{"formula": "CoPdNi2", "sg": "R3m", "case": "(11-20) surface, 5.1 Å film", "xc": "HSE06", "calculated E_gap [eV]": 0.00}
{"formula": "La2NiPtO6", "sg": "C2/m", "case": "neutral Pt-on-La antisite, 30-atom cell, from the pure elements", "xc": "r²SCAN+rVV10", "remark": "not the ground state; doubtful: it includes the strain energy of another functional's geometry", "formation energy [eV]": 10.25}
{"formula": "chalcopyrite CdSiP2", "case": "Au substituting for Cd, on 1 of 10 sublattice sites", "xc": "r2SCAN", "length of lattice vector a [Å]": 5.689, "lattice parameter c [Å]": 10.41, "mean dopant-site bond length (CN = 4) [Å]": 2.456, "ΔV/V (per-atom volumes) [%]": -0.843}
{"formula": "VO", "sg": "P4/nmm", "case": "neutral H interstitial, 32 atoms/cell", "xc": "PBEsol", "remark": "doubtful: the cells may differ in a second way, such as a distortion that only some of them made, so their differences needn't come from the stated change", "D(E) averaged from about 0.4 eV below to about 0.4 eV above EF [states/eV per atom]": 0.607}
{"formula": "MgHgZnS3", "sg": "C2", "case": "Au substituting for Hg, 1 in 5", "xc": "evGW0@r²SCAN", "calculated maximum gap around the Fermi energy [eV]": 0.993}
{"formula": "FeCu2Al4", "sg": "I4/mmm", "case": "(1 0 1) slab, film thickness 7.6 Å", "xc": "WC", "work function φ [eV]": 4.39}
{"formula": "Rh4Zn3Sb", "sg": "I4/mmm", "case": "(1 0 0) slab, film thickness 8.6 Å", "xc": "LDA", "work function φ [eV]": 4.66}
{"formula": "Y2TeSe", "sg": "P4mm", "xc": "OFR2", "D(E) averaged from about 0.4 eV below to about 0.4 eV above EF [states/eV per atom]": 0.518}
{"formula": "Sc2Ni3Zn", "sg": "P63/mmc", "case": "(10-10) slab, film thickness 12.9 Å", "xc": "r²SCAN+rVV10", "D(E) averaged from about 0.2 eV below to about 0.2 eV above EF [states/eV per atom]": 0.673}
{"formula": "Zr4C3Si", "sg": "P63/mmc", "case": "neutral H interstitial, 64-atom cell, from the pure elements", "xc": "r2SCAN", "formation energy [eV]": 0.21}
{"formula": "Ga2S2Te", "case": "Bi substituting for Te in a sheet, on 1 of 12 sublattice sites", "xc": "r2SCAN", "D(E) averaged from about 0.4 eV below to about 0.4 eV above EF [states/eV per atom]": 0.195}
{"formula": "Ti3Sn", "sg": "Pm-3m", "xc": "BLYP", "D(E) averaged from about 0.4 eV below to about 0.4 eV above EF [states/eV per atom]": 1.550}
{"formula": "Sc2Rh6B", "sg": "Fm-3m", "xc": "BLYP", "D(E) averaged from about 0.4 eV below to about 0.4 eV above EF [states/eV per atom]": 0.747}
{"formula": "Al6C3N2", "sg": "R-3m", "case": "Br substituting for C (4-fold site), on 1 of 9 sublattice sites", "xc": "r2SCAN", "ΔE_sub [eV]": 3.32}
{"formula": "CaCuAs", "sg": "P-62m", "case": "(10-10) slab, film thickness 17.5 Å", "xc": "LDA", "remark": "doubtful", "work function φ [eV]": 2.50}
{"formula": "Li2ZrCoCu2Al3", "sg": "Amm2", "xc": "r2SCAN", "formation energy from the elements [eV/atom]": -0.21}
{"formula": "RuB", "sg": "P-6m2", "case": "W substituting for Ru, on 1 of 18 sublattice sites", "xc": "MS-PBEl", "remark": "doubtful: it includes the strain energy of another functional's geometry", "ΔE_sub [eV]": 1.12}
{"formula": "Pt5Se6Te4", "sg": "P-3m1", "case": "In substituting for Pt (next to 3 Se and 3 Te), on 1 of 20 sublattice sites", "xc": "r²SCAN+D3(BJ)", "ΔE_sub [eV]": -0.02}
{"formula": "GaS", "sg": "R-3m", "case": "Al substituting for S, on 1 of 26 sublattice sites", "xc": "HSE06", "remark": "doubtful: it includes the strain energy of another functional's geometry", "ΔE_sub [eV]": 4.55}
{"formula": "TiSi4C5", "sg": "Cm", "xc": "r2SCAN", "length of lattice vector a [Å]": 10.40, "b [Å]": 3.117, "lattice parameter c [Å]": 7.706}
{"formula": "Ba4SbBr5", "sg": "C2/m", "case": "(0 1 0) slab, film thickness 4.9 Å", "xc": "HSE06", "mean nearest-neighbour (NN) spacing [Å]": 3.241, "extent of the slab's atomic coordinates along the surface normal [Å]": 3.832, "shortest interatomic distance d_min [Å]": 3.202}
{"formula": "Pd12Se15Cl", "sg": "Pm", "xc": "r2SCAN", "D(E) averaged from about 0.4 eV below to about 0.4 eV above EF [states/eV per atom]": 0.513}
{"formula": "GaAlAs2", "sg": "P-3m1", "case": "(11-20) slab, film thickness 11.2 Å", "xc": "HSE06", "calculated E_gap [eV]": 0.00}
{"formula": "MgY2Rh3", "sg": "P-3m1", "case": "(10-10) slab, film thickness 8.1 Å", "xc": "rev-vdW-DF2", "D(E) averaged from about 0.2 eV below to about 0.2 eV above EF [states/eV per atom]": 0.457}